compound & system & functional & remark & Ir 4f7/2 core-level binding energy relative to E$_{F}$ (calibrated against one experimental peak) [eV] & Ir 4f7/2 core-level shift with respect to the substrate line [eV] \\
\hline
bare (111)-oriented iridium surface & surface Ir atom (bonded to 9 Ir, and to Cl of the adsorbate; 0.1 Å above the adsorbate-free surface's top heavy atom; one of 2 alike) beside intact adsorbed HfCl4, θ = 0.98 nm⁻² & RPBE ΔSCF on r2SCAN+rVV10 geometries & its lab check passed, but had no case like this & 60.57 & -0.24 \\